DFT results

Formula; Symmetry; Case; Theory; Remark; Highest Γ-point phonon frequency [cm⁻¹]
Cd3Zn2S4Se; R3m; -; HSE06; without LO-TO splitting; 330
MgRuGa; Pmmm, No. 47; (100) plane strained biaxially by +2.4%; SG4; without LO-TO splitting; 303
fluorite-type PtAl2; Fm-3m; +2.25% shear strain between [001] and [110]; HSE06; without LO-TO splitting; 297
BaPdSnSi2; I4mm, No. 107; +1.5% [001]/[110] shear strain; HSE06; without LO-TO splitting; 282
LaHfNbO6; P-31c; -1% biaxial strain in the (0001) plane; r2SCAN; without LO-TO splitting; 727
Zn6S3Se2Te; P-4m2, No. 115; -; PET-OMat-S (machine-learned potential); without LO-TO splitting; 300
L12 Co3Pt; -; -; HSEsol; without LO-TO splitting; 265
K5H4Cl; Immm; -; SOGGA; without LO-TO splitting; 713
Pb2CdS3; Immm, No. 71; (001) plane strained biaxially by +3%; PET-MAD-S 1.6 (machine-learned potential); without LO-TO splitting; 231
elemental fluorine; I4/m, No. 87; at p = 1 GPa; rVV10; without LO-TO splitting; 917
RhNi2Zn3; P4/mmm, No. 123; -; r2SCAN; without LO-TO splitting; 242
NbW2Mo9; Immm, No. 71; -; PBEsol; without LO-TO splitting; 272
AgCuMgSiSe4; I-4, No. 82; -; r2SCAN; without LO-TO splitting; 403
Ca3Hf2O7; I4/mmm, No. 139; -; r2SCAN; without LO-TO splitting; 792
BeIn2SnAs2P2; C2, No. 5; -; r2SCAN; without LO-TO splitting; 519
MoIr5; Cmmm, No. 65; at p = 16 GPa; PET-OMat-S (machine-learned potential); without LO-TO splitting; 251